## the gas-phase reaction Cu(hfac)(CO) → Cu(hfac) + CO, hfac: hexafluoroacetylacetonato
PBE0-D3(BJ) results
Cu-L bond length in the reactant (L = leaving ligand, bound through C): 1.775 Å
total Wiberg-Mayer bond order to the leaving ligand: 0.72
k_rel (relaxed force constant) of the bond undergoing dissociation: 263 N/m
total Bader charge of the departing ligand in the reactant complex: -0.06 e
bond snapping energy (electronic, unrelaxed fragments): 181 kJ/mol

## gas-phase reaction CuCp(CO) → CuCp + CO
PBE0-D3(BJ) results
Cu-L bond length in the reactant (L = leaving ligand, bound through C): 1.753 Å
total Wiberg-Mayer bond order to the leaving ligand: 0.79
k_rel (relaxed force constant) of the bond undergoing dissociation: 306 N/m
total Bader charge of the departing ligand in the reactant complex: -0.13 e
bond snapping energy (electronic, unrelaxed fragments): 215 kJ/mol